Within r2SCAN, AlRu2Ti in P4/mmm, no. 123 is found to have an enthalpy of formation of -0.83 eV atom⁻¹.
Within r²SCAN+rVV10, In26LiMoP26 in F-43m, no. 216 is found to have an enthalpy of formation of -0.22 eV atom⁻¹.
Within r2SCAN, Er2OS2 in P21/c, no. 14 is found to have an enthalpy of formation of -2.98 eV atom⁻¹.
Ga2Ge2O7 in P21/c, no. 14 was studied in r²SCANh, where its enthalpy of formation equals -1.90 eV atom⁻¹.
Within r²SCAN+rVV10, β-H2O4U is found to have an enthalpy of formation of -2.31 eV atom⁻¹. In experiments on it, the formation enthalpy is -1533.8 kJ/mol (β, orthorhombic, 298.15 K).
Within r2SCAN, HfTi2Ru2Ir in P-3m1 is found to have an enthalpy of formation of -0.85 eV atom⁻¹.
Within r2SCAN, Cs4F9NaO3SnW in P3m1, no. 156 is found to have an enthalpy of formation of -2.87 eV atom⁻¹.
Within r2SCAN, FLa4NO8Si2 in P21, no. 4 is found to have an enthalpy of formation of -3.38 eV atom⁻¹.
GdCd7Zn8AsTe7Se8 in R3m was studied in r²SCANh, where its enthalpy of formation equals -0.77 eV atom⁻¹.
ClN47W24 in P1, no. 1 was studied in r²SCANh, where its enthalpy of formation equals -0.24 eV atom⁻¹.
Within r²SCAN+rVV10, Nb2MoO6 in P42/mnm is found to have an enthalpy of formation of -2.60 eV atom⁻¹.
Within r2SCAN, Ni3CuGe4 in Pm is found to have an enthalpy of formation of -0.15 eV atom⁻¹.
CSi2 in I-42d, no. 122 was studied in r2SCAN, where its enthalpy of formation equals 0.07 eV atom⁻¹.
CsHf6N7O2 in C2/m, no. 12 was studied in r²SCAN+rVV10, where its enthalpy of formation equals -2.14 eV atom⁻¹.
Within r²SCAN+rVV10, CaCoSi in P4/nmm, no. 129 is found to have an enthalpy of formation of -0.47 eV atom⁻¹.
V3Te2Br4 in P-3m1 was studied in r²SCAN+rVV10, where its enthalpy of formation equals -0.99 eV atom⁻¹.
KNaTlAlF6 in F-43m was studied in r2SCAN, where its enthalpy of formation equals -3.23 eV atom⁻¹.
LaPb7 in P4/mmm was studied in r2SCAN, where its enthalpy of formation equals -0.23 eV atom⁻¹.
NiTe3 in C2/m, no. 12 was studied in r²SCAN+rVV10, where its enthalpy of formation equals -0.13 eV atom⁻¹.
Ge3W5 in P4mm, no. 99 was studied in r2SCAN, where its enthalpy of formation equals 0.23 eV atom⁻¹.
Within r²SCAN+U+rVV10, Cl2Co in P42/nmc, no. 137 is found to have an enthalpy of formation of -0.99 eV atom⁻¹. As measured, Cl2Co (hexagonal, R-3m) has a formation enthalpy of -312.5 kJ/mol (298 K).
ordered Mg0.8Zn0.2S in I4/m, no. 87 was studied in r²SCAN+rVV10, where its enthalpy of formation equals -1.49 eV atom⁻¹.
Al7CsSi9Sn2Th6 in P-6m2, no. 187 was studied in r2SCAN, where its enthalpy of formation equals -0.44 eV atom⁻¹.
Within r²SCAN+rVV10, Sc4Sn3 in I-43d, no. 220 is found to have an enthalpy of formation of -0.75 eV atom⁻¹.
BiClMoO4 in Pca21, no. 29 was studied in r²SCAN+D4, where its enthalpy of formation equals -1.74 eV atom⁻¹.
Within r2SCAN, Ba8O24Ru7 in P3m1, no. 156 is found to have an enthalpy of formation of -2.06 eV atom⁻¹.
Within r2SCAN, Al15C32HfLu20Pa3Zr in P1, no. 1 is found to have an enthalpy of formation of -0.56 eV atom⁻¹.
Within r2SCAN, CPaSi2V2 in I4/mmm, no. 139 is found to have an enthalpy of formation of -0.35 eV atom⁻¹.
TlScSiS4 in C2/m was studied in r2SCAN, where its enthalpy of formation equals -1.24 eV atom⁻¹.
Within r²SCAN+rVV10, Ge3MgSe6 in R3, no. 146 is found to have an enthalpy of formation of -0.48 eV atom⁻¹.
Within HSE06+D3, As23Br23S24Se2 in P1, no. 1 (without spin polarization) is found to have an enthalpy of formation of -0.26 eV atom⁻¹.
Within r2SCAN, Ba10V6O25 in P-6 is found to have an enthalpy of formation of -3.10 eV atom⁻¹.